Simulation summary

Ti8C (Fm-3m) was studied in r²SCAN, where its bulk modulus equals 117 GPa. sarcopside-type trinickel bis(orthophosphate) (P2_1/c) was studied in r²SCAN+U (remark: the magnetic order is undecided), where its net moment equals 0.15 μB per atom. chromium germanium tritelluride (CrGeTe3) (R-3) was studied in r²SCAN+rVV10, where its energy of formation equals -0.30 eV per atom. Within r²SCAN+rVV10, the (10-11) surface plane of K2Hg3Sn2 (R-3m) is found to have a surface energy of 0.34 J/m².